compound & space group & system & theory & remark & result \\
\hline
Ti$_2$WCuAl$_8$ intermetallic & Amm2 & Al-site Hg (next to 6 Al, 2 Cu, 2 Ti and 2 W), 1-in-24 replacement & r²SCAN & - & electronic DOS in a window of about ±0.4 eV centered on the Fermi energy 0.388 states/eV per atom \\
ScInN2 & Pmmm & - & HSE06 & - & calculated widest DOS gap near the Fermi level E$_F$ 2.294 eV; calculated E$_{gap}$ (HOMO-LUMO) 2.294 eV \\
Sc$_3$AuO$_6$ (scandium gold oxide) & P$\bar{1}$ & - & MACE-MPA-0 (machine-learned potential) & - & modulus of rigidity (Hill average) 61.22 GPa; Young's modulus (Voigt–Reuss–Hill average) 159.6 GPa; ν (Hill average) 0.304; speed of sound (longitudinal, polycrystalline) 6.028 km/s; polycrystalline transverse sound velocity 3.200 km/s; Debye temperature from elastic wave velocities 466.6 K \\
SrPt$_4$ZnSb (strontium platinum zinc antimonide) & P$\bar{1}$ & neutral interstitial Pt, relative to the pure elements, supercell of 42 atoms & SOGGA & doubtful: it includes the strain energy of another functional's geometry & E$_{form}$ 2.1 eV \\
Mg$_2$HgSe$_3$ (magnesium mercury selenide) & Cc & - & HSE06 & - & a 7.373 Å; b-axis length 12.77 Å; unit-cell edge length c 7.396 Å; density ρ 4.923 g/cm³; average distance from each atom to its closest neighbor 2.591 Å; conventional unit cell angle β 109.6 degrees \\
La3Sn4Bi & I4/mcm & neutral La vacancy (8-fold site), 32-atom cell & r2SCAN+rVV10 & - & electronic DOS in a window of about ±0.4 eV centered on the Fermi energy 0.478 states/eV per atom \\
CoI$_3$ (cobalt iodide) & R$\bar{3}$ & - & TM & - & harmonic mean of the directional hole effective masses 0.826 mₑ \\
CaMg$_8$Rh$_4$ intermetallic & C2/m & neutral Mg-site vacancy (next to 6 Mg and 4 Rh), relative to the pure elements, supercell of 26 atoms & HSE06 & doubtful: it includes the strain energy of another functional's geometry & E$_{form}$ 1.8 eV \\
TaSn$_2$ intermetallic & P3$_1$12 & neutral O interstitial, 27-atom cell, Ta-rich growth conditions & r²SCAN & - & E$_{form}$ -1.2 eV \\
Au$_2$ZnSiSe$_4$ & Pmn2$_1$ & - & HSE06 & - & mean atomic volume 25 Å³ per atom \\
Sc$_6$RuP$_2$ (scandium ruthenium phosphide) & P$\bar{6}$2m & (10$\bar{1}$0) facet, d$_{slab}$ = 6.2 Å & LDA & doubtful: it includes the strain energy of another functional's geometry & surface energy 1.3 J/m2 \\
Nb$_2$Mn$_3$Ge (niobium manganese germanide) & P6$_3$/mmc & - & PBEsol & - & calculated bandgap 0.0 eV \\
Sc$_5$Ga$_2$N$_7$ (scandium gallium nitride) & C2/m & (0 0 1) facet, d$_{slab}$ = 13.7 Å & r²SCAN & - & ionization energy 3.7 eV \\
Sr$_2$PbSnO$_6$ (strontium lead tin oxide) & P2$_1$/c & Pb-site Sb, 1-in-4 replacement & r²SCAN & doubtful & ΔE$_{sub}$ -1.9 eV \\
manganese mononitride (MnN) & I4/m & - & PBEsol & - & mean atomic volume 10 Å³ per atom \\
Y6RuRh5 & Cmmm & (010) surface, 21.5 Å film & r²SCAN & - & E$_{vac}$ − E$_F$ 3.6 eV \\
Al$_2$TeSe$_4$ & I4/m & - & r2SCAN+D4 & - & electron effective mass 0.67 mₑ \\
NbW intermetallic & Cmmm & (0 1 0) facet, d$_{slab}$ = 6.8 Å & LDA+SOC & - & electronic DOS in a window of about ±0.2 eV centered on the Fermi energy 0.998 states/eV per atom \\
SrCuCrAs2 & I-4m2 & - & PBEsol & - & electronic DOS in a window of about ±0.4 eV centered on the Fermi energy 0.473 states/eV per atom; spin polarization around the Fermi energy 72.47 %; largest local magnetic moment (spin contribution) 2.738 Bohr magnetons \\
Ti$_2$VC$_2$ (titanium vanadium carbide) & C2/m & neutral C-site vacancy (next to 5 Ti and 1 V), 30 atoms/cell & HSEsol & doubtful: the average over energy may be far from the value at the Fermi level itself, and can even change the other way & electronic DOS in a window of about ±0.4 eV centered on the Fermi energy 0.420 states/eV per atom \\
HfNb$_2$CN$_2$ & I4mm & (1 1 0) facet, d$_{slab}$ = 6.7 Å & r2SCAN+SOC & doubtful: it includes the strain energy of another functional's geometry & surface energy 1.6 J/m2 \\
Sn3GeS6SeTe & Cm & - & PET-OMat-S (machine-learned potential) & - & bulk elastic modulus 38 GPa \\
La$_5$Ga$_2$ intermetallic & C2/c & (0 0 1) facet, d$_{slab}$ = 4.3 Å & r²SCAN & - & electronic DOS in a window of about ±0.2 eV centered on the Fermi energy 1.103 states/eV per atom \\
Fe$_5$PtPdNi$_3$ intermetallic & Amm2 & (0 1 0) facet, d$_{slab}$ = 3.6 Å & BLYP & - & E$_{vac}$ − E$_F$ 4.1 eV \\